Simulation summary

calcium mercury oxide (CaHgO2) (space group R-3m), temperature: 300, bands: hse06, doping: 19 by Boltzmann transport at a constant relaxation time (r²SCAN's bands fitted to HSE06's, with spin-orbit coupling) -> p-type Seebeck coefficient S (10¹⁹ cm⁻³, 300 K, CRTA) 364 μV K⁻¹, hole conductivity effective mass at room temperature and a carrier concentration of 10¹⁹ cm⁻³ 1.50 m_0, Nv*K* (p-type, 10¹⁹ cm⁻³, 300 K) 1.2, (S²σ)_max for hole doping (CRTA, τ = 10 fs, T = 300 K) 10.1 μW/(cm K²), (S²σ)_max for hole doping along the highest-PF axis (CRTA, τ = 10 fs, T = 300 K) 18.7 μW/(cm K²), p-type power factor anisotropy at room temperature (best-axis peak over worst-axis value at the same doping) 3.3
ZrPtGa (space group F-43m) by r²SCAN, for the best-conducting or the mean polarisation -> lowest plasmon energy for the electric field along the most conductive direction or averaged over directions 14.41 eV
C1 Cl2 O1 Th2 (space group P-4m2) by r²SCAN+rVV10 -> average volume per atom 20 Å³/atom
Y2Ag (space group I4/mmm) by r²SCAN -> average volume per atom 27 Å³/atom